Computed values

At the DFT-PBEsol level, tetragonal Pt₂CuZn₅ (space group I4/mmm) shows a lowest optical phonon at the zone centre (negative if imaginary) of 54.12 cm⁻¹, a resistivity from phonons at 300 K (in the basal plane) of 10.62 μΩ cm, a resistivity from phonons at 300 K (along c) of 8.182 μΩ cm, an electron-phonon coupling constant λ of 0.393 and an electrons' mean free path at 300 K of 9.916 nm. According to DFT-PBEsol, orthorhombic HfCuGaAl (space group Pmmm) has a volume of 15 Å³ per atom. According to DFT-PBEsol, monoclinic Cs₂WO₂S₂ (space group C2/c) has a static dielectric constant of 6. According to PET-OMat-S (machine-learned potential), cubic ZrRuNiAl (space group F4̄3m) has a bulk modulus of 167 GPa. According to DFT-HSE06, monoclinic TaWGe₂ (space group Pm) has a density of states within about 0.2 eV of the Fermi level of 0.389 states/eV per atom, a mean Fermi velocity of 5.989 10⁵ m/s, a shear modulus (Hill average) of 60.28 GPa, a Young's modulus (Hill average) of 163.5 GPa, a Poisson's ratio (Hill average) of 0.356 and a longitudinal speed of sound in a polycrystal of 4.582 km/s. According to DFT-PBEsol, orthorhombic TaVN₂ (space group Cmc2₁) (remark: without LO-TO splitting) has a highest zone-center phonon frequency of 679 cm⁻¹. According to r²SCAN+SOC, Zn4STe3 (space group Cm) has a volume of 26 Å³ per atom. At the HSE12s level, tetragonal CaMgScAg₃ (space group I4/mmm) shows a volume of 22 Å³ per atom. At the DFT-HSE06 level, tetragonal Nb₂GaSb₃ (space group P4̄m2) shows a density of states within about 0.2 eV of the Fermi level of 0.214 states/eV per atom, a shear modulus (Hill average) of 90.97 GPa, a Young's modulus (Hill average) of 221.2 GPa, an elastic constant C11 of 226.6 GPa, an elastic constant C12 of 84.79 GPa and an elastic constant C13 of 61.39 GPa. At the DFT-PBEsol level, tetragonal AlBN₂ (space group P4̄m2) (under 2.5 GPa pressure) shows a volume of 8 Å³ per atom. At the DFT-r2SCAN level, orthorhombic HfZr₄ (space group Immm) (-1% isotropic strain within the (010) plane) (remark: without LO-TO splitting) shows a highest zone-center phonon frequency of 170 cm⁻¹. At the r²SCAN+SOC level, Cd4Zn2Se5Te (space group P3m1) (at 2 GPa) (remark: doubtful: the gap is so narrow that the bands may be crossed or inverted) shows a theoretical band gap of 0.1 eV.